Simulation summary

r²SCAN+rVV10 predicts that the etch step (*O)3SiF + Cl2(g) → (*O)2SiClF + *OCl (Cl2 breaking the Si-O back bond) on (10-10) face of α-quartz SiO2 carrying 7.6 vicinal silanol groups per nm² (1.31 nm² cell) (remark: the reference surface relaxed to a lower form) has a Si-Cl distance at the transition state (a bond that the reaction forms) of 2.17 Å, a O-Cl distance at the transition state (a bond that the reaction forms) of 2.11 Å, a Cl-Cl distance at the transition state (a bond that the reaction breaks) of 2.71 Å, a Si-O distance at the transition state (a bond that the reaction breaks) of 1.88 Å and a lower bound on the transition state's imaginary frequency of 414 cm-1.

r²SCAN+rVV10 predicts that the etch step (*N)2SiF2 + Cl(g) → (*N)SiClF2 + *N• (Cl• breaking the Si-N back bond, from the Si side; once the site has reacted with 1 HF) on amorphous Si3N4 with 4.3 F and 4.3 NH per nm² (at a site where one Si atom starts bonded to F at 1.58, F at 1.58, N at 1.73, N at 1.74 Å, 1.16 nm² cell) (remark: one patch of a glass that a learned potential made; one site of one small amorphous model; the saddle covers only a later part of the step; the surface is metastable, as it has a lower form) has a Si-Cl distance at the transition state (a bond that the reaction forms) of 2.05 Å, a Si-N distance at the transition state (a bond that the reaction breaks) of 2.57 Å and a lower bound on the transition state's imaginary frequency of 31 cm-1.